Computed values

When the (0001) surface of rhombohedral Ag2ZrCl6 [#148] (5.8 Å film) is calculated with TASK, the CBM depth below vacuum is 4.0 eV. We ran rev-vdW-DF2 on an atomically thin sheet of rhombohedral PbAt2 [#166] (2 layers) and found that its CBM depth below vacuum is 4.1 eV. When an atomically thin sheet of trigonal Hf3S2SeTe3 [#157] (3 layers) is calculated with HSE06+D3(BJ) (remark: doubtful: this k-mesh is coarse for a metal), the CBM depth below vacuum is 4.6 eV. We ran HSEsol on the (110) surface of cubic SrCaSn [#216] (13.6 Å film) and found that its CBM depth below vacuum is 2.8 eV. We ran HLE16 on an atomically thin sheet of trigonal CdAt2 [#164] (2 layers) and found that its CBM depth below vacuum is 4.7 eV. We ran HISS on the (110) surface of Sn2OFBr [Cmme] (7.7 Å film) and found that its CBM depth below vacuum is 3.0 eV. When the (001) surface of orthorhombic Al2GeO5 [#63] (4.7 Å film) is calculated with PBEsol+D3, the CBM depth below vacuum is 3.2 eV. We ran HSE on the (100) surface of Cd5S3Se2 [Immm] (3.9 Å film) (remark: doubtful: this k-mesh is coarse for a metal) and found that its CBM depth below vacuum is 3.7 eV. We ran mBEEF on S_Se in a sheet of SbSeCl (1 in 10) and found that its CBM depth below vacuum is 4.9 eV. When the (10-10) surface of Be3N2 [P63/mmc] (4.9 Å film) is calculated with BLYP, the CBM depth below vacuum is 2.0 eV. We ran TASK on an atomically thin sheet of monoclinic RhPoAt [#12] (1 layer) and found that its CBM depth below vacuum is 3.5 eV. When a sheet of Zr2Sn3S3Se7 [Cm] (1 layer) is calculated with r²SCAN (remark: doubtful), the CBM depth below vacuum is 5.9 eV.